r2SCAN meta-GGA predicts that the (211) tetragonal Fe5Ir4 surface (I4/mmm) has a surface energy of 2.4 J/m². RPBE gives the (110) tetragonal Cu3Ag4 surface (I4/mmm) a surface energy of 0.8 J/m². r2SCAN+rVV10 gives the (0001) rhombohedral YInTe3 surface (R3m) (remark: may be polar) a surface energy of 0.2 J/m². r2SCAN+rVV10 predicts that the (114) tetragonal BaZnBiAs surface (I4/mmm) has a surface energy of 0.7 J/m². r2SCAN meta-GGA gives the (0001) trigonal CaMg2P2 surface (P-3m1) a surface energy of 0.8 J/m². r2SCAN meta-GGA gives the (110) tetragonal LuAg16B15Se32 surface (I-4) a surface energy of 0.2 J/m². r2SCAN meta-GGA gives the (201) orthorhombic NaGaSiO4 surface (Pna2_1) (remark: may be polar) a surface energy of 1.1 J/m². r2SCAN meta-GGA gives the (001) surface of MgPd8H6 (P-1) a surface energy of 0.7 J/m².